[rev-vdW-DF2] Nb6Mo5Ru [Immm], (001) surface, 20.3 Å film: work function Φ = 4.89 eV
[DFT-HSE06] Mn2Ga2Si, (0001) film, about 10 Å thick (on the ordered crystal's own axes), with Pb for the outermost Ga (remark: doubtful): work function Φ = 3.85 eV
[optB88-vdW] tetragonal CrNi4 (110) surface [I4/m, tetragonal], 11.7 Å film: work function Φ = 4.20 eV
[DFT-r2SCAN] rhombohedral ZrV3C4 (11-20) surface [R-3m, rhombohedral], 4.5 Å film: work function Φ = 4.04 eV
[DFT-HSE06] Ca4Pd2N [I4/mmm], (100) surface, 4.7 Å film: work function Φ = 2.64 eV
[DFT-PBEsol] NiAuIn2, (11-20) film, about 8 Å thick, with Ag for the outermost In: work function Φ = 4.62 eV
[HISS+SOC] rhombohedral MgHfAs2 (11-20) surface [R-3m, rhombohedral], 5.7 Å film (remark: doubtful: this k-mesh is coarse for a metal): work function Φ = 4.38 eV
[DFT-PBEsol] tetragonal Cs2IrFCl5 (100) surface [I4mm, tetragonal], 3.6 Å film: work function Φ = 5.57 eV
[r2SCAN+rVV10] rhombohedral Fe4Ni (10-11) surface [R-3m, rhombohedral], 8.4 Å film: work function Φ = 4.36 eV
[mBEEF] tetragonal MgNbCo2 (110) surface [P4/mmm, tetragonal], 8.6 Å film (remark: doubtful): work function Φ = 4.28 eV
[DFT-r2SCAN] FeIrB, (100) film, about 8 Å thick (on the ordered crystal's own axes), with Co for the outermost Fe: work function Φ = 4.98 eV
[DFT (LDA)] YNbN2 [Pnma], (010) surface, 8.1 Å film: work function Φ = 3.57 eV
[DFT-r2SCAN] hexagonal ZrAgAl (11-20) surface [P-6m2, hexagonal], 4.5 Å film: work function Φ = 4.22 eV
[DFT-HSE06] La7Bi3N2 [Cmmm], (010) surface, 12.7 Å film: work function Φ = 2.51 eV
[HSE12s] monoclinic Y6GeTe3Se2 (010) surface [C2/m, monoclinic], 18.6 Å film: work function Φ = 2.69 eV
[r2SCAN+rVV10] WCr [P4/nmm], (001) surface, 12.0 Å film: work function Φ = 4.43 eV
[DFT-PBEsol] MgTiCuIn [P4mm], (110) surface, 6.4 Å film: work function Φ = 3.99 eV
[DFT (LDA)] CaPdBi, (100) film, about 11 Å thick (on the ordered crystal's own axes), with Zn for the outermost Bi: work function Φ = 3.12 eV
[DFT-r2SCAN] hexagonal ScIrSn (10-10) surface [P-62m, hexagonal], 19.5 Å film: work function Φ = 4.10 eV
[DFT (LDA)] MgSc4AgZn2 [R-3m], (11-20) surface, 7.2 Å film: work function Φ = 3.22 eV
[DFT-PBEsol] AuAl [P4/nmm], (001) surface, 21.0 Å film: work function Φ = 4.25 eV
[TM] tetragonal Hf4TiN4 (001) surface [I4/m, tetragonal], 6.8 Å film: work function Φ = 2.94 eV
[GAM] tetragonal Hf2AgCu (110) surface [P4mm, tetragonal], 14.1 Å film: work function Φ = 4.15 eV
[DFT-PBEsol] In5P4Sb, (010) film, about 11 Å thick ({110} on the underlying cubic axes), with N for the outermost P: work function Φ = 4.46 eV